Computed values

ceria (CeO2) [Fm-3m], Cu on Ce's site by HSE (remark: this charge state isn't settled) -> distance from the Cu atom to its nearest neighbour, O (charge -3) 2.12 Å, displacement of the Cu atom from the lattice site (charge -3) 0.84 Å